## GaIr₂ [P2/m]
r²SCAN results
E_form: -0.26 eV per atom

## CuPd₆Co₂ [P6̄m2]
r²SCAN results
E_form: 0.03 eV per atom

## V₂Eu₂O₇ [C2/m]
r²SCAN results
E_form: -3.03 eV per atom

## AgKTeF₆ [P3]
r²SCAN results
E_form: -2.21 eV per atom

## MnCs₃Cl₅ [I4/mcm]
r2SCAN+U+rVV10 results
E_form: -2.10 eV per atom

## CaYNi4 [F-43m]
r²SCAN results
E_form: -0.24 eV per atom

## copper(II) selenide [F4̄3m]
r²SCAN results
E_form: -0.19 eV per atom
measured: CuSe (P63/mmc): formation enthalpy = -39.5 kJ/mol (298 K)

## InScMgI₆ [P312]
r2SCAN+rVV10 results
E_form: -1.11 eV per atom

## Ga₄Cu₅ [P1̄]
r²SCAN results
E_form: -0.02 eV per atom

## InNa₃Br₆ [P3̄1c]
r2SCAN+rVV10 results
E_form: -1.47 eV per atom

## Sn₄BiS₇ [Cm]
r2SCAN+rVV10 results
E_form: -0.45 eV per atom

## InLaSr₂Te₄ [P2/m]
r2SCAN+rVV10 results
E_form: -1.59 eV per atom